Calculated properties

[LC-ωPBE-D3(BJ)/SMD//B3LYP-D4] aqueous cleavage of the Si-O bond of Si(CH3)2-O in the ring Si(CH3)2O(SiH2O) (a cluster model of a low-k organosilicate) by water, 3 further explicit waters, in pure water, associative path (remark: this method missed its lab check): Gibbs energy of the reactant complex relative to the separated reactants (25 °C) = 22.9 kJ/mol, Gibbs energy of the first transition state relative to the separated reactants (Si-O forms, 25 °C) = 33.7 kJ/mol, Gibbs energy of the intermediate relative to the separated reactants (adduct, 25 °C) = 30.4 kJ/mol, Gibbs energy of the second transition state relative to the separated reactants (Si-O breaks, 25 °C) = 56.5 kJ/mol, Gibbs energy of the product complex relative to the separated reactants (25 °C) = -79.7 kJ/mol
[ωB97M-V/C-PCM//B3LYP-D4] aqueous-phase scission of the Si-O linkage by H2F3⁻ in the Si(CH3)(OH)2-OSi(OH)3 cluster representing an organosilicate low-κ dielectric, 3 further explicit waters, etchant at 1 mol/L, associative path (remark: this method missed its lab check): Gibbs energy of the reactant complex relative to the separated reactants (25 °C) = 1.9 kJ/mol, Gibbs energy of the first transition state relative to the separated reactants (Si-F forms and 2 H transfers, 25 °C) = 68.1 kJ/mol, Gibbs energy of the first intermediate relative to the separated reactants (adduct, 25 °C) = 65.2 kJ/mol, Gibbs energy of the second intermediate relative to the separated reactants (adduct, 25 °C) = 48.8 kJ/mol, Gibbs energy of the third transition state relative to the separated reactants (Si-O breaks, 25 °C) = 53.3 kJ/mol, Gibbs energy of the product complex relative to the separated reactants (25 °C) = -0.4 kJ/mol
[ωB97M-V/C-PCM//B3LYP-D4] wet-chemical Si-Si bond oxidation by aqueous peracetic acid in a Si(OH)3-SiH2OH cluster representing silicon, 3 further explicit waters, etchant at 1 mol/L, multistep oxidation (remark: this method missed its lab check): Gibbs energy of the reactant complex relative to the separated reactants (25 °C) = 14.5 kJ/mol, Gibbs energy of the first transition state relative to the separated reactants (Si-O forms, 25 °C) = 98.2 kJ/mol, Gibbs energy of the intermediate relative to the separated reactants (with the bond whole, 25 °C) = 55.7 kJ/mol, Gibbs energy of the second transition state relative to the separated reactants (Si-O forms, Si-Si breaks and O-O breaks, 25 °C) = 73.5 kJ/mol, Gibbs energy of the product complex relative to the separated reactants (25 °C) = -574.9 kJ/mol
[ωB97M-V/C-PCM//B3LYP-D4] Si-N bond scission by aqueous H2SO4 in Si(OH)3-NH2 (a model cluster for Si3N4), 3 further explicit waters, etchant at 1 mol/L, its parts already together, associative path (remark: this method missed its lab check): Gibbs energy of the reactant complex relative to the separated reactants (25 °C) = -37.2 kJ/mol
[ωB97M-V/C-PCM//B3LYP-D4] Ge–Ge bond-breaking reaction of NH4⁺/HF2⁻ with Ge(GeH3)3-GeH3, a cluster model for germanium, in water, 3 further explicit waters, etchant at 1 mol/L, its parts already together, direct path with no adduct (remark: this method missed its lab check): Gibbs energy of the reactant complex relative to the separated reactants (25 °C) = 52.2 kJ/mol, Gibbs energy of the transition state relative to the separated reactants (Ge-F forms, Ge-Ge breaks and H transfer, 25 °C) = 177.2 kJ/mol, Gibbs energy of the product complex relative to the separated reactants (25 °C) = 85.6 kJ/mol
[PBE0-D3(BJ)/SMD//B3LYP-D4] the aqueous cleavage of the Si-C bond of Si(OH)3-CH3 (a cluster model of a low-k organosilicate) by acid hydrolysis with H3O⁺, no further explicit waters, etchant at 1 mol/L, direct path with no adduct (remark: this method missed its lab check; a structure keeps a stray imaginary mode; with so few waters the separated reactants lie too high, so the etchant seems too reactive): Gibbs energy of the reactant complex relative to the separated reactants (25 °C) = -13.2 kJ/mol
[LC-ωPBE-D3(BJ)/SMD//B3LYP-D4] Si–O bond cleavage in the low-k organosilicate cluster model Si(CH3)2(OH)–OSi(OH)3 by OH⁻ with N(CH3)4⁺ in aqueous solution, 3 further explicit waters, etchant at 1 mol/L, its parts already together, associative path (remark: this method missed its lab check): Gibbs energy of the reactant complex relative to the separated reactants (25 °C) = -32.6 kJ/mol, Gibbs energy of the first transition state relative to the separated reactants (Si-O forms and H transfer, 25 °C) = 49.0 kJ/mol, Gibbs energy of the intermediate relative to the separated reactants (adduct, 25 °C) = 36.0 kJ/mol, Gibbs energy of the second transition state relative to the separated reactants (Si-O breaks, 25 °C) = 57.2 kJ/mol, Gibbs energy of the product complex relative to the separated reactants (25 °C) = -7.7 kJ/mol
[PBE0-D3(BJ)/SMD//B3LYP-D4] the aqueous cleavage of the Si-N bond of Si(NH2)3-NH2 (a cluster model of silicon nitride) by OH⁻, 4 further explicit waters, etchant at 1 mol/L, associative path (remark: this method missed its lab check): Gibbs energy of the reactant complex relative to the separated reactants (25 °C) = 20.5 kJ/mol, Gibbs energy of the first transition state relative to the separated reactants (Si-O forms, 25 °C) = 62.7 kJ/mol, Gibbs energy of the first intermediate relative to the separated reactants (adduct, 25 °C) = 35.5 kJ/mol, Gibbs energy of the second intermediate relative to the separated reactants (adduct, 25 °C) = 11.2 kJ/mol, Gibbs energy of the third transition state relative to the separated reactants (Si-N breaks, 25 °C) = 16.7 kJ/mol, Gibbs energy of the product complex relative to the separated reactants (25 °C) = -48.1 kJ/mol